{"compound": "bcc Mo Σ17 (1 -5 5)/(-7 -1 1) asymmetric grain boundary (61.9°) with interstitial O", "system": "site ranked 32 of 60 by stability with a machine-learned interatomic potential (1 = most stable), 0.71 solute atoms/nm²", "method": "DFT (PBEsol)", "remark": "not checked against measurements", "impurity segregation energy from the most stable site in the molybdenum bulk (negative if the impurity is bound) [eV]": -1.15}